First-principles data

formula  case  functional  remark  ground-state IAO charge of Cl [e]
a-Al2O3 on a-InGaZnO4  added Cl atom (bonded to 1 Ga at 2.48 Å, 1 In at 2.60 Å and 1 Zn at 2.62 Å; 1.8 Å into the amorphous InGaZnO4 from the interface) at an O vacancy with added 2 Cl (charge 0; 0.9 Å into the amorphous InGaZnO4 from the interface) in a stack  HSE06  one small model of the interface; includes a wider rearrangement of the stack  -0.21